First-principles data

formula  case  method  remark  ΔE relative to AbA Bc stacking [meV per unit cell]  interlayer spacing d (between the facing atomic planes) [angstrom]  potential step (top vacuum minus bottom vacuum) [mV]
bilayer of boron phosphide on MoSSe (S-Mo-Se from the bottom) midway between AbA Bc and AbA Ca stacking  stacking written from the bottom layer up, anion sites capitalized, lattice mismatch fully accommodated by strain  LDA  not checked against measurements  34.10  3.472  866.8